LDA gives neutral Cᵢ in Ge₂SiC in P3m1 (36-atom supercell) a density of states within about 0.4 eV of the Fermi level of 0.227 states/eV per atom.
HSE06@PBE gives a two-dimensional crystal of 2H-tin disulfide (3L) an ionization energy of 7.23 eV. In the lab, SnS2 (P-3m1) shows an ionisation energy of 6.44 eV (single crystal, 300 K, slight surface contamination, possible band bending, XPS).
RPBE predicts that neutral Va_O (3-fold site) in sodium sulfate-III (28-atom supercell, referenced to the pure elements) (remark: doubtful: it includes the strain energy of another functional's geometry) has a formation energy of 2.49 eV.
PBE+D3(BJ) predicts that Bi2Sb2SeS3Te2 in Pm has an energy of mixing from BiSbSe2Te and BiSbS2Te in the R3m structure of 2.303 meV/atom.
GGA-PBEsol predicts that Sn_Al (next to 9 Al and 3 Cu) in intermetallic CuAl₃ in C2/m (substitution level 1/27) (remark: doubtful) has a substitution energy of 0.78 eV.
LDA predicts that a two-dimensional crystal of niobium disulfide (NbS₂) in P6₃mc (3L) has a work function of 5.57 eV.
PBE0 gives Al₃BN₄ in P4̄3m a calculated band gap of 5.33 eV.
GGA-PBEsol gives PbCd₂SeTe₂ in Cm a hole mass (harmonic mean over directions) of 0.461 m_e.